First-principles data

compound; space group; system; functional; result
LaCo2GeSi; I4mm; (100) surface, 4.0 Å film; PBE; surface energy per unit area 1.49 J m⁻²
Pd4Se4Te3S; P1, #1; -; PBEsol; cell volume per atom 20.7 A^3/atom
Hf3S3Te2Se; P31m, #157; nanosheet, 1L nanosheet; PBE+D3(BJ); "average nearest-neighbor distance ⟨d_NN⟩ 2.628 Å; z_max − z_min of the atomic positions 3.251 Å; length of lattice vector a 6.461 Å"
PdAuSn2(10-10) surface; P-3m1, #164; t_film = 7.3 Å; r2SCAN; theoretical band gap E_g 0.00 eV